Computed values

Crystal; Symmetry; Functional; Remark; ΔE relative to the P4/nmm ordered structure (17% unlike pairs) [meV/atom]
CoIr; P4mm; PW91; doubtful: it includes the strain energy of another functional's geometry; -1.300